Simulation summary

Task: estimate the DFT-HSE06 result for rock salt hafnium mononitride [Fm-3m, cubic] (+2.4% strain applied along the [111] axis).
Answer: density of states within about 0.2 eV of the Fermi level 0.263 states/eV per atom, mean Fermi velocity 12.16 10⁵ m/s, energy relative to the unstrained cell 6.877 meV/atom and uniaxial stress, positive in tension 7.675 GPa

Q: What does mBEEF give for Zr5MoSi4 [P4/m, tetragonal]?
A: The density of states within about 0.2 eV of the Fermi level is 0.467 states/eV per atom.

Task: estimate the MS2 result for TiCoNiZn [F-43m, cubic].
Answer: density of states within about 0.2 eV of the Fermi level 0.869 states/eV per atom and mean Fermi velocity 2.643 10⁵ m/s

Q: What does DFT-r2SCAN give for BeSrCaFeO6 [F-43m]?
A: The density of states within about 0.2 eV of the Fermi level is 0.302 states/eV per atom, the spin polarisation near the Fermi level is -99.97 % and the largest spin moment on one atom is 2.336 μB.

Task: estimate the DFT-r2SCAN result for RuCo2Al3 [P4/mmm, tetragonal].
Answer: density of states within about 0.2 eV of the Fermi level 0.335 states/eV per atom

Task: estimate the HISS+SOC result for V5NiSi2 [P-4m2, tetragonal].
Answer: density of states within about 0.2 eV of the Fermi level 0.516 states/eV per atom

Q: What does rSCAN give for Ba2OsP2 [I4/mmm] (remark: doubtful: differences from other cells or methods may come from unequal k-meshes, smearings or other settings)?
A: The density of states within about 0.2 eV of the Fermi level is 0.512 states/eV per atom.

Task: estimate the DFT-r2SCAN result for U2NiZnSn2 [P-6m2, hexagonal] (+3% biaxial strain parallel to (0001), zero out-of-plane strain).
Answer: density of states within about 0.2 eV of the Fermi level 0.824 states/eV per atom, spin polarisation near the Fermi level 42.22 %, largest spin moment on one atom 2.905 μB, energy relative to the unstrained cell 24.39 meV/atom and mean in-plane stress, positive in tension 6.129 GPa

Q: What does DFT-PBEsol give for PbO2 (lead(IV) oxide) [Fm-3m, cubic]?
A: The density of states within about 0.2 eV of the Fermi level is 0.288 states/eV per atom and the mean Fermi velocity is 2.150 10⁵ m/s.

Task: estimate the DFT-PBEsol result for Ti5Mg2 [C2/m, monoclinic] (+2.25% strain applied along the [010] axis).
Answer: density of states within about 0.2 eV of the Fermi level 1.298 states/eV per atom, energy relative to the unstrained cell 1.353 meV/atom and uniaxial stress, positive in tension 1.363 GPa

Q: What does DFT-r2SCAN give for Ba2LuWO6 [P4/mmm, tetragonal] (uniaxially strained by +2% along [100], zero transverse strain)?
A: The density of states within about 0.2 eV of the Fermi level is 0.208 states/eV per atom, the energy relative to the unstrained cell is 3.853 meV/atom and the uniaxial stress, positive in tension is 4.811 GPa.

Q: What does DFT-PBEsol give for SrPdCu4 [P-6m2] (+1.5% biaxial strain in the (0001) plane) (remark: doubtful: the k-mesh, or the interpolation on it, may be too coarse)?
A: The density of states within about 0.2 eV of the Fermi level is 0.297 states/eV per atom.

Task: estimate the DFT-r2SCAN result for Zr3Fe2Cu [Cmmm, orthorhombic] (biaxially strained by +1% in the (001) plane).
Answer: density of states within about 0.2 eV of the Fermi level 0.590 states/eV per atom, energy relative to the unstrained cell 2.820 meV/atom and mean in-plane stress, positive in tension 2.828 GPa

Task: estimate the MS0 result for V2Re7 [P-3m1, trigonal] (-2.4% biaxial strain parallel to (0001), zero out-of-plane strain).
Answer: density of states within about 0.2 eV of the Fermi level 0.720 states/eV per atom

Q: What does DFT (LDA) give for Ta2WS2Se4 [P3m1, trigonal]?
A: The density of states within about 0.2 eV of the Fermi level is 0.550 states/eV per atom.

Task: estimate the DFT-HSE06 result for NbWPtCu [Pmm2, orthorhombic].
Answer: density of states within about 0.2 eV of the Fermi level 0.517 states/eV per atom and mean Fermi velocity 5.046 10⁵ m/s

Q: What does DFT-PBEsol give for γ′-TaCo3 (shear strain of +0.75% between the [001] and [110] directions)?
A: The density of states within about 0.2 eV of the Fermi level is 0.992 states/eV per atom, the mean Fermi velocity is 2.522 10⁵ m/s, the energy relative to the unstrained cell is 0.386 meV/atom and the shear stress is 1.424 GPa.

Q: What does vdW-DF-cx give for Sc4CoPt3 [Pmm2, orthorhombic]?
A: The density of states within about 0.2 eV of the Fermi level is 0.833 states/eV per atom.

Q: What does DFT-r2SCAN give for bcc chromium metal (biaxially strained by +1% in the (001) plane)?
A: The density of states within about 0.2 eV of the Fermi level is 0.630 states/eV per atom, the mean Fermi velocity is 5.546 10⁵ m/s, the energy relative to the unstrained cell is 4.125 meV/atom and the mean in-plane stress, positive in tension is 5.830 GPa.

Task: estimate the SCAN+rVV10 result for CaCoRuGe2 [I-4m2, tetragonal].
Answer: density of states within about 0.2 eV of the Fermi level 0.558 states/eV per atom

Task: estimate the MS-B86bl result for Nb3CoNi2Si3 [P3m1, trigonal].
Answer: density of states within about 0.2 eV of the Fermi level 0.496 states/eV per atom

Task: estimate the DFT-HSE06 result for PbZn4Te5 [I4/mmm].
Answer: density of states within about 0.2 eV of the Fermi level 0.259 states/eV per atom

Q: What does HISS give for Y4PdAu2Zn [R-3m, rhombohedral] (+1% strain applied along the [11-20] axis)?
A: The density of states within about 0.2 eV of the Fermi level is 0.418 states/eV per atom.

Task: estimate the DFT-PBEsol result for IrGe [P213, cubic].
Answer: density of states within about 0.2 eV of the Fermi level 0.163 states/eV per atom